Simulation summary

C dangling bond (backed by three Si, a C adatom on the hollow site) with added H near the interface of SiO2 on the polar faces of 4H-SiC (model 3), 0.4 Å into the a-SiO2 from interface 1, (0001) Si face of 4H-SiC in contact with SiO2 | HISS (remark: one site in one model; a lower structure may be missing; the same calculation in HSE06 missed its lab check) | binding energy of H relative to a free H atom (positive if bound), charge state 0 before and after binding: 4.75 eV | binding energy of H relative to a free H atom (positive if bound), charge state -1 before and after binding: 3.42 eV | E_b(H) (free-atom reference, E_F = E_V of 4H-SiC, positive if bound): 4.45 eV | hydrogen binding energy referenced to the isolated atom (Fermi energy at the center of the 4H-SiC bandgap, positive if favorable): 4.75 eV | binding energy relative to an isolated H atom with the Fermi level at the conduction band minimum of 4H-SiC (positive = bound): 3.68 eV
V_O + H near the interface of o-HfO2(100) on amorphous SiO2, 0.7 Å deep in the o-phase HfO2, relative to interface 1 | r2SCAN (remark: one site in one model; not checked against measurements) | binding energy of H relative to a free H atom (positive if bound), charge state +1 before and after binding: 3.82 eV | binding energy of H relative to a free H atom (positive if bound), charge state 0 before and after binding: 3.18 eV | binding energy of H relative to a free H atom (positive if bound), charge state -1 before and after binding: 3.31 eV | binding energy (positive if bound) relative to a free H atom (Fermi level at the CBM of orthorhombic HfO2): 3.31 eV